1. Nb$_{2}$PdCu in P4/mmm, tetragonal: r2SCAN meta-GGA wavelength (dip in reflectance) 400 nm, reflectance (dip in reflectance) 47 %
2. Y$_{4}$PSeS$_{2}$ in P2/m, monoclinic: r2SCAN meta-GGA wavelength (dip in reflectance) 490 nm, reflectance (dip in reflectance) 9 %
3. Hg$_{2}$SnSiAs$_{4}$ in I-4, tetragonal: r2SCAN+rVV10 wavelength (dip in reflectance) 540 nm, reflectance (dip in reflectance) 39 %
4. YGaGe in P3m1: r2SCAN meta-GGA wavelength (dip in reflectance) 540 nm, reflectance (dip in reflectance) 46 %
5. Sr$_{2}$Cu$_{4}$SnSb$_{3}$ in P-4m2, tetragonal: r2SCAN meta-GGA wavelength (dip in reflectance) 630 nm, reflectance (dip in reflectance) 33 %
6. ScAuGe in P-62m, hexagonal: r2SCAN meta-GGA wavelength (dip in reflectance) 650 nm, reflectance (dip in reflectance) 49 %
7. CaScPt$_{2}$Ga$_{2}$ in P-3m1, trigonal: r2SCAN meta-GGA wavelength (dip in reflectance) 500 nm, reflectance (dip in reflectance) 40 %
8. MnNi$_{2}$PdN in P4/mmm, tetragonal: r2SCAN meta-GGA wavelength (dip in reflectance) 470 nm, reflectance (dip in reflectance) 42 %
9. Fe$_{3}$Ni in P4/mmm, tetragonal: r2SCAN meta-GGA wavelength (dip in reflectance) 560 nm, reflectance (dip in reflectance) 53 %
10. strontium iron tin oxide Sr2FeSnO6 in P4/mmm, No. 123: r2SCAN+U wavelength (dip in reflectance) 600 nm, reflectance (dip in reflectance) 12 %
11. Y$_{3}$Pt$_{12}$Sb in P4/mmm, tetragonal: r2SCAN meta-GGA wavelength (dip in reflectance) 740 nm, reflectance (dip in reflectance) 50 %
12. Fe$_{5}$Si in P-3m1, trigonal: r2SCAN meta-GGA wavelength (dip in reflectance) 400 nm, reflectance (dip in reflectance) 46 %